Calculated properties

* polar o-phase (Pca21) HfO₂ (011) film with 3 layers of metal ions and vacuum on both sides, bare slab, polar direction along c, face labels follow the polarization of the bulk-truncated structure: r2SCAN on r2SCAN+rVV10 geometries (remark: not checked against measurements) energy of the crystal that it was cut from relative to the bulk monoclinic (P21/c) phase 61.7 meV per cation
* polar o-phase (Pca21) ZrO₂ (111) film with 5 layers of metal ions and vacuum on both sides, bulk P ∥ c, 1×2 cell, 3 × [F⁻(ads) on the +P face, substitutional F_O on the −P face] per 92 Å² cell: LDA on r2SCAN+rVV10 geometries (remark: not checked against measurements) energy of the crystal that it was cut from relative to the bulk monoclinic (P21/c) phase 40.1 meV per cation, vacuum level at the polarization's positive face minus that at its negative face 0.33 eV
* polar o-phase (Pca21) Hf₀.₅Zr₀.₅O₂ (011) film with 8 layers of metal ions and vacuum on both sides, polar axis c, Hf and Zr in alternate planes, with 1 × (3 O replaced by 2 N) on each face per 37 Å² cell: PBEsol on r2SCAN+rVV10 geometries (remark: not checked against measurements) energy of the crystal that it was cut from relative to the bulk monoclinic (P21/c) phase 55.2 meV per cation, vacuum level at the polarization's positive face minus that at its negative face -0.51 eV